Computed values

Q: What does r2SCAN+rVV10//rev-vdW-DF2 give for the elementary reaction SiHCl3* → SiHCl2* + Cl* on Si-terminated MoSi2(112) (tetragonal phase) at a preadsorbed Si coverage of 16.9 nm⁻² (1.24 nm² of surface per periodic cell) (remark: the same calculation in rev-vdW-DF2 missed its lab check on clean surfaces' barriers; the surface itself rearranges; the layer rearranges into a lower form than its reference; the layer has a lower arrangement that the search missed; counts from the reactant's rearranged layer; the top may be too high, as its layer is in a higher form than the reactant's)?
A: The activation barrier from the adsorbed reactant is 0.69 eV.

Q: What does DFT (r2SCAN) give for ruthenium in Fm-3m (under uniaxial tension along [211], all other stress components relaxed) (remark: past the first instability in r2SCAN)?
A: The transverse strain (perpendicular to the load and to [01-1], at 7.5% tensile strain) is -1.2 %, the transverse strain (perpendicular to the load and to [01-1], at 10% tensile strain) is -1.7 %, the transverse strain (perpendicular to the load and to [01-1], at 12.5% tensile strain) is -2.1 %, the transverse strain (perpendicular to the load and to [01-1], at 15% tensile strain) is -2.7 %, the transverse strain (perpendicular to the load and to [01-1], at 17.5% tensile strain) is -3.3 % and the transverse strain (perpendicular to the load and to [01-1], at 19% tensile strain) is -3.7 %.

Task: estimate the hybrid DFT (HSE06) result for Ga-site Ag in monoclinic gallium oxide (charge 0, spin 1, on the Ga site with 6 O at a mean 2.00 Å, about Cs symmetry, nucleus: O with 2 Ga at 1.83 to 1.93 Å and 1 Ag at 2.11 Å, 2.11 Å from the atom with the most spin, mean of 2 alike).
Answer: principal ¹⁷O hyperfine value (smallest in size) -14.7 MHz, principal ¹⁷O hyperfine value (middle in size) -14.9 MHz, principal ¹⁷O hyperfine value (largest in size) -73.7 MHz and core-polarization part of the isotropic ¹⁷O hyperfine coupling 16.3 MHz

Task: estimate the optB88-vdW//rev-vdW-DF2 result for the reaction 1/2 Co2(CO)8(g) + 2 O2(g) → Co(s) + 4 CO2(g) (remark: this method missed its lab check, putting depositions too far uphill).
Answer: electronic reaction energy -9.45 eV, reaction free energy with each gas at 1 bar (200 °C) -10.05 eV, reaction free energy with each gas at 1 bar (300 °C) -10.19 eV and reaction free energy with each gas at 1 bar (400 °C) -10.33 eV

Task: estimate the r2SCAN+rVV10 result for the etch step *Ta + *OH + HF(g) + H2O(g) → *Ta-F + H2O(g) + H2O(g) (HF turning OH into H2O, with H2O as the proton's relay) on noncrystalline Ta2O5 surface with 4.7 OH per 100 Å² (at a site with one Ta that starts bonded to O at 1.88, O at 1.89, O at 1.90, O at 1.91 and O at 2.05 Å, 1.27 nm² cell) (remark: not checked against measurements; a better way to the gas may need less; one patch of a glass that a learned potential made; the saddle may be that of another motion; the surface is metastable, as it has a lower form).
Answer: overall barrier (largest rise from any state to a later one, desorption included) 1.64 eV

Q: What does LAK ΔSCF on r2SCAN geometries give for a Zn atom (neighbours O at 1.89, 1.95, 1.96 and 2.06 Å; nearest metal Zn at 2.74 Å) in non-crystalline In-Zn oxide of metal composition In:Zn = 1:5 (defect-free, melt-quenched sample 3) (remark: not checked against measurements; a learned potential made the glass)?
A: The core-level Zn 2p binding-energy shift (relative to its element's mean in the defect-free film) is -0.14 eV.

Q: What does optB88-vdW//rev-vdW-DF2 give for CH3 adsorbate on NiAl(100), Al-terminated (remark: the same calculation in rev-vdW-DF2 missed its lab check)?
A: The adsorption energy (negative if bound) is -2.72 eV and the formation energy (against CH4(g) and H2(g)) is -0.31 eV.

Q: What does hybrid DFT (HSE06) give for As-site Te adjacent to an Al vacancy defect in zinc-blende aluminum arsenide in F-43m (ground-state structure at each charge state q) (remark: not checked against measurements)?
A: The transition level above valence band (-1/-2) is 1.07 eV, the pressure coefficient of the transition level's height above the valence band (-1/-2) is -10 meV/GPa and the pressure coefficient of the transition level's depth below the conduction band (-1/-2) is -11 meV/GPa.